Computed values

Within r²SCAN, Cr3Ni3Pd (P4/mmm, no. 123) is found to have a density of 8.45 g/cm³, an energy above competing phases of 42 meV/atom, a cohesive energy of 4.08 eV/atom and a states at Fermi level of 0.88 per eV per atom. Within r²SCAN, Cd6BeNiCr16S32 (Cm, no. 8) is found to have a density of 4.12 g/cm³, an energy above competing phases of 17 meV/atom and a cohesive energy of 3.94 eV/atom. Within r2SCAN+rVV10, YBiIrSe5 (C2/m, no. 12) is found to have a density of 7.77 g/cm³, an energy above competing phases of 46 meV/atom and a cohesive energy of 4.43 eV/atom. Ba2ZnCoO4 (P3121, no. 152) was studied in r2SCAN+U, where its density equals 5.71 g/cm³. Within r2SCAN+rVV10, SrYAgTe3 (Pnma, no. 62) is found to have a density of 5.95 g/cm³ and a cohesive energy of 4.26 eV/atom. Within r2SCAN+rVV10, AuTaSe (C2/m) is found to have a density of 13.12 g/cm³, an energy above competing phases of 78 meV/atom, a cohesive energy of 5.40 eV/atom and a states at Fermi level of 0.44 per eV per atom. Within r²SCAN, CuMoO3 (P21/m, no. 11) is found to have a density of 5.33 g/cm³, an energy above competing phases of 58 meV/atom, a cohesive energy of 5.22 eV/atom and a states at Fermi level of 0.08 per eV per atom. LaYb2N3 (P21/m, no. 11) was studied in r²SCAN, where its density equals 9.56 g/cm³, its energy above competing phases equals 77 meV/atom, its cohesive energy equals 5.20 eV/atom and its states at Fermi level equals 0.27 per eV per atom. Within r²SCAN, RuIrSn6 (P-1, no. 2) is found to have a density of 9.29 g/cm³, an energy above competing phases of 50 meV/atom and a states at Fermi level of 0.31 per eV per atom. Within r²SCAN, CuHfO3 (P-1, no. 2) is found to have a density of 8.63 g/cm³ and a cohesive energy of 6.24 eV/atom. Within r²SCAN, AlTi3N5 (P3m1, no. 156) is found to have a density of 4.13 g/cm³ and an energy above competing phases of 73 meV/atom. magnesium acetylide (P42/mnm, no. 136) was studied in r²SCAN, where its density equals 2.10 g/cm³, its energy above competing phases equals 310 meV/atom and its cohesive energy equals 5.34 eV/atom. In the lab, it shows a density of 2.07 g/cm³ (tetragonal). Within r2SCAN+rVV10, germanium disulfide (I-42d, no. 122) is found to have a density of 3.09 g/cm³, an energy above competing phases of 42 meV/atom and a cohesive energy of 3.76 eV/atom. Experimentally, GeS2 (phase not stated) has a density of 2.9 g/cm³ and a cohesive energy of 3.63 eV per atom (heats of formation). CrTh2N3 (Immm, no. 71) was studied in GGA-PBEsol, where its density equals 10.95 g/cm³, its energy above competing phases equals -70 meV/atom and its states at Fermi level equals 0.16 per eV per atom. In experiments on it, the density is 10.623 g/cm³ (U2CrN3 type, X-ray density). Within r²SCAN, Cu4Si3 (R-3m, no. 166) is found to have a density of 5.57 g/cm³, an energy above competing phases of 65 meV/atom, a cohesive energy of 4.22 eV/atom and a states at Fermi level of 0.20 per eV per atom. Within r2SCAN+rVV10, CaAlC2 (C2/m) is found to have a density of 2.77 g/cm³, an energy above competing phases of 92 meV/atom and a cohesive energy of 5.58 eV/atom. Bi2Cu2Se5 (R-3m, no. 166) was studied in HSE06+D3, where its density equals 7.26 g/cm³. ZnSn2Sb2 (I41/amd, no. 141) was studied in r2SCAN+rVV10, where its density equals 5.69 g/cm³, its energy above competing phases equals 13 meV/atom, its cohesive energy equals 2.89 eV/atom and its states at Fermi level equals 0.03 per eV per atom. MgInO2 (P3, no. 143) was studied in r²SCAN, where its density equals 5.69 g/cm³, its energy above competing phases equals 87 meV/atom, its cohesive energy equals 4.62 eV/atom and its states at Fermi level equals 0.03 per eV per atom. Within r2SCAN+rVV10, AuScO (P4/nmm, no. 129) is found to have a density of 9.30 g/cm³, an energy above competing phases of 111 meV/atom, a cohesive energy of 6.00 eV/atom and a states at Fermi level of 0.12 per eV per atom. Within r2SCAN+rVV10, dicopper tin trisulfide (Cc, no. 9) is found to have a density of 4.80 g/cm³, an energy above competing phases of 21 meV/atom and a cohesive energy of 3.92 eV/atom. As measured, it has a density of 4.708 g/cm³ (monoclinic, single crystal, X-ray density). CuAl3Te5 (P1, no. 1) was studied in BEEF-vdW, where its density equals 4.64 g/cm³. Within r²SCAN, Ti3CoN (Pm-3m, no. 221) is found to have a density of 5.40 g/cm³, an energy above competing phases of 162 meV/atom, a cohesive energy of 5.59 eV/atom and a states at Fermi level of 0.53 per eV per atom. Within r2SCAN+U, CuCdO2 (P2/c) is found to have a density of 7.40 g/cm³ and an energy above competing phases of 29 meV/atom.